{"compound": "ZrNb₂O₆", "space_group": "Immm", "system": "-2.25% biaxial strain in (001), no Poisson relaxation", "method": "DFT (PBE)", "remark": "doubtful", "energy relative to the unstrained cell [meV/atom]": 20.38}